VMo3Se4Te4 [P1], neutral Te vacancy defect (site 3 of 4), 24-atom cell, chemical potentials of the pure elements
functional: optPBE-vdW
remark: doubtful: it includes the strain energy of another functional's geometry
defect formation energy: 1.99 eV

CuRh4Sc3 [R-3m], neutral Sc-on-Rh antisite (14-fold site), 32-atom cell, chemical potentials of the pure elements
functional: vdW-DF2
remark: doubtful: it includes the strain energy of another functional's geometry
defect formation energy: 2.44 eV